First-principles data

1. 2×1-reconstructed clean Ge(001), reaction NH3(g) → NH2* + H* (dissociative adsorption; NH2 goes to the Ge atom and H to the Sn atom) at the two atoms of one dimer (bare Ge and bare Sn), 2.56 nm² surface cell: RPBE//r²SCAN+rVV10 (remark: not checked against measurements) adsorption energy before reaction (negative if bound) -0.66 eV, reaction energy (from the separated reactants to the product) 0.07 eV
2. (101) α-cristobalite SiO2 bearing 4.9 NH2 groups per nm², etch step (*O)2SiF2 + H2O(g) → (*O)SiF2(OH) + *OH (H2O breaking the Si-O back bond; once the site has reacted with 1 HF), 1.63 nm² surface cell: r²SCAN+rVV10 (remark: not checked against measurements; the surface is metastable, as it has a lower form) adsorption energy before reaction (negative if bound) -0.50 eV, reaction energy (from the separated reactants to the product) 0.02 eV, reaction energy (from the separated reactants to the product, at the best site found) -0.43 eV